Computed values

dissociation step *CH₃N(CH₂)CH₂ → *CH₃NCH₂ + *CH₂ on the (111) facet of Al₃Sc terminated by both Al and Sc by harmonic transition-state theory on r²SCAN+rVV10//rev-vdW-DF2 (remark: the same calculation in rev-vdW-DF2 missed its lab check on barriers) => decadic logarithm of the forward rate coefficient in s⁻¹ at 200 °C 1.2, decadic logarithm of the forward rate coefficient in s⁻¹ at 300 °C 3.3, decadic logarithm of the forward rate coefficient in s⁻¹ at 400 °C 4.8, common logarithm of the rate constant of the back reaction in s⁻¹ per site, at 300 °C and unit coverages -6.6
H loss from CH₂C(CH)CH₂* to give CH₂C(C)CH₂* and H* on the N-terminated (10-11) facet of epsilon-TaN by harmonic transition-state theory on rev-vdW-DF2 (remark: this method missed its lab check on barriers) => decadic logarithm of the forward rate coefficient in s⁻¹ at 200 °C 5.8, decadic logarithm of the forward rate coefficient in s⁻¹ at 300 °C 7.1, decadic logarithm of the forward rate coefficient in s⁻¹ at 400 °C 8.0, common logarithm of the rate constant of the back reaction in s⁻¹ per site, at 300 °C and unit coverages 4.0
the reaction CF4* → CF3* + F* on Rh(211) by harmonic transition-state theory on optB88-vdW//rev-vdW-DF2 (remark: the same calculation in rev-vdW-DF2 missed its lab check on barriers) => decadic logarithm of the forward rate coefficient in s⁻¹ at 200 °C -2.4, decadic logarithm of the forward rate coefficient in s⁻¹ at 300 °C 0.4, decadic logarithm of the forward rate coefficient in s⁻¹ at 400 °C 2.3, common logarithm of the rate constant of the back reaction in s⁻¹ per site, at 300 °C and unit coverages -7.2, log10 of the reaction probability per incident gas molecule at 300 °C -12.2
CH₃NH(ads) → CH₃(ads) + NH(ads) on C49-TiSi₂(021) (Si termination, a < c < b) by harmonic transition-state theory on optB88-vdW//rev-vdW-DF2 (remark: the same calculation in rev-vdW-DF2 missed its lab check on barriers) => decadic logarithm of the forward rate coefficient in s⁻¹ at 200 °C -8.9, decadic logarithm of the forward rate coefficient in s⁻¹ at 300 °C -4.9, decadic logarithm of the forward rate coefficient in s⁻¹ at 400 °C -2.1, common logarithm of the rate constant of the back reaction in s⁻¹ per site, at 300 °C and unit coverages -11.6
reaction MoCp2Cl* → MoCpCl* + (Cp)* on Mo(110) by harmonic transition-state theory on rev-vdW-DF2 (remark: this method missed its lab check on barriers; further bonds break past the saddle) => decadic logarithm of the forward rate coefficient in s⁻¹ at 200 °C 6.9, decadic logarithm of the forward rate coefficient in s⁻¹ at 300 °C 8.1, decadic logarithm of the forward rate coefficient in s⁻¹ at 400 °C 8.9, common logarithm of the rate constant of the back reaction in s⁻¹ per site, at 300 °C and unit coverages 4.2
surface reaction AlH(CH₃)Cl* → Al(CH₃)Cl* + H* on the Al-terminated γ-TiAl(110) surface by harmonic transition-state theory on optB88-vdW//rev-vdW-DF2 (remark: the same calculation in rev-vdW-DF2 missed its lab check on barriers) => decadic logarithm of the forward rate coefficient in s⁻¹ at 200 °C 12.9, decadic logarithm of the forward rate coefficient in s⁻¹ at 300 °C 13.0, decadic logarithm of the forward rate coefficient in s⁻¹ at 400 °C 13.1, common logarithm of the rate constant of the back reaction in s⁻¹ per site, at 300 °C and unit coverages 8.8, log10 of the reaction probability per incident gas molecule at 300 °C 0.0
dissociation step *CHCHCCHCH → *CHCHCCH + *CH on the (111) facet of Cu by harmonic transition-state theory on r²SCAN+rVV10//rev-vdW-DF2 (remark: the same calculation in rev-vdW-DF2 missed its lab check on barriers) => decadic logarithm of the forward rate coefficient in s⁻¹ at 200 °C -9.6, decadic logarithm of the forward rate coefficient in s⁻¹ at 300 °C -5.6, decadic logarithm of the forward rate coefficient in s⁻¹ at 400 °C -2.8, common logarithm of the rate constant of the back reaction in s⁻¹ per site, at 300 °C and unit coverages 6.1
the reaction CH3CH* → CH2CH* + H* on Si-terminated NiSi2(111) by harmonic transition-state theory on rev-vdW-DF2 (remark: this method missed its lab check on barriers) => decadic logarithm of the forward rate coefficient in s⁻¹ at 200 °C 7.9, decadic logarithm of the forward rate coefficient in s⁻¹ at 300 °C 8.8, decadic logarithm of the forward rate coefficient in s⁻¹ at 400 °C 9.5, common logarithm of the rate constant of the back reaction in s⁻¹ per site, at 300 °C and unit coverages 6.9